Computed values

According to PBEsol, cubic RbCsHgTe [F-43m] has a harmonic mean of the directional hole effective masses of 0.856 m_0, a shear modulus (VRH average) of 7.46 GPa, an isotropic Young's modulus in the Voigt–Reuss–Hill (VRH) scheme of 19.10 GPa, a second-order elastic constant C11 of 20.20 GPa and a second-order elastic constant C12 of 11.65 GPa.

According to r2SCAN, cubic TiAuGa [F-43m] (remark: doubtful) has a harmonic mean of the directional hole effective masses of 0.879 m_0.

At the PBEsol level, tetragonal AlB2P2As [I-4m2] shows a harmonic mean of the directional hole effective masses of 0.279 m_0, a shear modulus (VRH average) of 88.40 GPa, an isotropic Young's modulus in the Voigt–Reuss–Hill (VRH) scheme of 214.2 GPa, a second-order elastic constant C11 of 254.2 GPa and a second-order elastic constant C12 of 31.65 GPa.

At the PBEsol+D3 level, rhombohedral CaBi2S4 [R-3m] shows a harmonic mean of the directional hole effective masses of 0.262 m_0.

At the TASK level, ScTaO4 [I-4m2] shows a harmonic mean of the directional hole effective masses of 1.913 m_0.

At the r2SCAN level, orthorhombic Ca2TaNO3 [Cmcm] (remark: doubtful) shows a harmonic mean of the directional hole effective masses of 0.471 m_0.

At the PBEsol level, rhombohedral YCuSTe [R-3m] shows a harmonic mean of the directional hole effective masses of 0.438 m_0.

According to r2SCAN, rhombohedral NaAlS2 [R3m] (remark: doubtful) has a harmonic mean of the directional hole effective masses of 0.823 m_0.

At the PBEsol level, RbLiGeF6 [P312] (remark: doubtful) shows a harmonic mean of the directional hole effective masses of 8.224 m_0.

At the r2SCAN level, rhombohedral BePb4SSe4 [R3m] shows a harmonic mean of the directional hole effective masses of 0.630 m_0.

According to LDA, tetragonal Na2CsNbO4 [I-42m] (remark: doubtful) has a harmonic mean of the directional hole effective masses of 2.280 m_0.

According to WC, cubic Tl2NaIrF6 [Fm-3m] (remark: doubtful) has a harmonic mean of the directional hole effective masses of 6.742 m_0.

At the vdW-DF3-opt1 level, triclinic Sr2Al2Si2P5N [P1] (remark: doubtful) shows a harmonic mean of the directional hole effective masses of 0.606 m_0.

At the r2SCAN level, orthorhombic Sn5PbS2Se2Te2 [Amm2] (remark: doubtful: the gap is so narrow that the bands may be inverted) shows a harmonic mean of the directional hole effective masses of 0.168 m_0.

According to PBEsol, tetragonal Al4As2PSb [I-4] has a harmonic mean of the directional hole effective masses of 0.247 m_0, a shear modulus (VRH average) of 37.61 GPa, an isotropic Young's modulus in the Voigt–Reuss–Hill (VRH) scheme of 95.67 GPa, a second-order elastic constant C11 of 104.4 GPa and a second-order elastic constant C12 of 52.65 GPa.

According to LDA, Sr3PbO4 [I4mm] has a harmonic mean of the directional hole effective masses of 0.371 m_0 and a max. Γ phonon freq. (computed cell) of 438.3 cm^-1.